Computed values

S1 Sc3 Te1 (space group P21/m) by DFT-r2SCAN -> nearest-neighbour Sc–S distance 2.57 Å, nearest-neighbour Sc–Te distance 2.96 Å
C12H11N3OS (space group P-1) by r²SCAN+rVV10 -> nearest-neighbour H–N distance 1.02 Å, nearest-neighbour C–H distance 1.08 Å, nearest-neighbour C–N distance 1.29 Å, shortest C–C bond length 1.36 Å, nearest-neighbour C–O distance 1.36 Å, nearest-neighbour C–S distance 1.69 Å
K2TlMoCl8 (space group P2/m) by r²SCAN+U+rVV10 -> nearest-neighbour Mo–Cl distance 2.44 Å, nearest-neighbour Tl–Cl distance 2.48 Å, nearest-neighbour K–Cl distance 3.00 Å
C35H27N3O2 (space group C2) by r²SCAN+rVV10 -> nearest-neighbour C–H distance 1.08 Å, nearest-neighbour C–N distance 1.27 Å, nearest-neighbour C–O distance 1.36 Å, shortest C–C bond length 1.39 Å
Ca6Au2P (space group P21/c) by DFT-r2SCAN -> nearest-neighbour Ca–P distance 2.76 Å, nearest-neighbour Ca–Au distance 3.01 Å
Ca1 Cl6 Cs2 Ge1 (space group Fm-3m) by r²SCAN+rVV10 -> nearest-neighbour Ge–Cl distance 2.63 Å, nearest-neighbour Ca–Cl distance 2.69 Å, nearest-neighbour Cs–Cl distance 3.76 Å
ordered Cs0.5K0.5CdF3 (space group P4/mmm) by DFT-r2SCAN -> nearest-neighbour Cd–F distance 2.19 Å, nearest-neighbour K–F distance 3.06 Å, nearest-neighbour Cs–F distance 3.13 Å
La4InGe (space group C2/c) by DFT-r2SCAN -> nearest-neighbour La–Ge distance 3.16 Å, nearest-neighbour La–In distance 3.32 Å
BaPoTeO6 (space group P312) by DFT-r2SCAN -> nearest-neighbour Te–O distance 1.94 Å, nearest-neighbour Po–O distance 2.25 Å, nearest-neighbour Ba–O distance 2.73 Å
Co2 F6 Hg2 S1 (space group Fd-3m) by r²SCAN+U -> nearest-neighbour Co–F distance 2.07 Å, nearest-neighbour Hg–S distance 2.34 Å
Cr1 Ga1 Ta1 (space group Imma) by DFT-r2SCAN -> shortest Cr–Cr bond length 2.46 Å, nearest-neighbour Cr–Ga distance 2.51 Å, nearest-neighbour Ta–Ga distance 2.92 Å
Ag1 Ca4 Zn1 (space group P4/mmm) by DFT-r2SCAN -> nearest-neighbour Ca–Zn distance 3.17 Å, nearest-neighbour Ca–Ag distance 3.18 Å
Ge2 Ru1 Y2 (space group C2/m) by DFT-r2SCAN -> nearest-neighbour Ru–Ge distance 2.44 Å, nearest-neighbour Y–Ge distance 2.92 Å
F1 H1 (space group Cmcm) by r²SCAN+rVV10 -> nearest-neighbour H–F distance 0.94 Å
Sr3B2N4 (space group P212121) by DFT-r2SCAN -> nearest-neighbour B–N distance 1.33 Å, nearest-neighbour Sr–N distance 2.53 Å
Cs2CaPuBr6 (space group Fm-3m) by r²SCAN+rVV10 -> nearest-neighbour Ca–Br distance 2.82 Å, nearest-neighbour Pu–Br distance 2.94 Å, nearest-neighbour Cs–Br distance 4.08 Å
RbAmPo2 (space group R-3m) by r²SCAN+rVV10 -> nearest-neighbour Am–Po distance 3.24 Å, nearest-neighbour Rb–Po distance 3.71 Å
Cl6 Hg1 Rb2 Zr1 (space group R-3) by r²SCAN+rVV10 -> nearest-neighbour Zr–Cl distance 2.47 Å, nearest-neighbour Rb–Cl distance 3.34 Å, nearest-neighbour Hg–Cl distance 3.36 Å
Ga5 La1 Rh1 (space group P4/mmm) by DFT-r2SCAN -> nearest-neighbour Rh–Ga distance 2.56 Å, nearest-neighbour La–Ga distance 3.11 Å
Ca1 Ga2 Pd2 Sc1 (space group P-3m1) by DFT-r2SCAN -> nearest-neighbour Pd–Ga distance 2.54 Å, nearest-neighbour Sc–Pd distance 2.89 Å, nearest-neighbour Ca–Ga distance 3.26 Å
Nb1 Pt2 Ti1 (space group P4/mmm) by DFT-r2SCAN -> shortest Pt–Pt bond length 2.79 Å, nearest-neighbour Ti–Nb distance 2.79 Å
Ba1 Bi2 Cu2 (space group P4/nmm) by r²SCAN+rVV10 -> nearest-neighbour Cu–Bi distance 2.68 Å, nearest-neighbour Ba–Cu distance 3.53 Å
Bi5 In4 (space group C2/m) by r²SCAN+rVV10 -> shortest In–In bond length 3.03 Å, nearest-neighbour In–Bi distance 3.09 Å
Au2 Cl9 Cu1 Tl3 (space group P-3m1) by r²SCAN+rVV10 -> nearest-neighbour Cu–Cl distance 2.39 Å, nearest-neighbour Au–Cl distance 2.50 Å, nearest-neighbour Tl–Cl distance 3.42 Å